r2SCAN+rVV10 predicts that the band of the Ru-C stretch of CH bonded to two C and Ru (one mode per cell) at the reacting site before the step O-Ru(C5H5)* + HCOOH → O-Ru(O2CH)* + CpH (earlier: RuCp2 binds at O-H and loses Cp as CpH) on α-cristobalite SiO2(101) surface with 4.9 single silanol groups per nm² (cell area 1.6 nm²) (remark: less sure, as it couples to atoms that were held) has a band composition (share of the assigned motion) of 69 %.